Calculated properties

At the DFT (r2SCAN) level, a H interstitial in TiTaN2 [I41/amd] (lowest-energy site, H coordinated by 2 Ta, 2 Ti and 4 N) (remark: the real crystal is probably full of vacancies, unlike this ideal one) shows a partial charge on hydrogen from Bader analysis of -0.45 e and a Bader atomic volume of hydrogen of 2.9 Å³. According to DFT (r2SCAN), cleavage along a (0001) plane decorated with H interstitials in silicon carbide [P63mc] (4H polytype, 6.1 H per nm² or 1 per 2 primitive cells of the plane, neutral cell, cut between atomic planes 1.89 Å apart, with Si outermost on one side and C on the other, with H on the relaxed surface after cleaving, on the side cut with C outermost) has a partial charge on hydrogen from Bader analysis of 0.04 e, a shortest H-C interatomic distance of 1.099 Å, a height of hydrogen relative to the outermost substrate atom of 1.10 Å and a H magnetic moment of 0.00 μB. At the DFT (r2SCAN) level, cleavage along a (110) plane decorated with H interstitials in niobium [Im-3m] (H coverage 3.24 atoms nm⁻² or 1 per 4 primitive 1×1 cells of the plane, no net cell charge, cut through a 2.34 Å interlayer gap, H embedded in the bulk before separation) shows a partial charge on hydrogen from Bader analysis of -0.68 e, a shortest H-Nb interatomic distance of 1.922 Å and an expansion perpendicular to the sheet of 0.09 Å.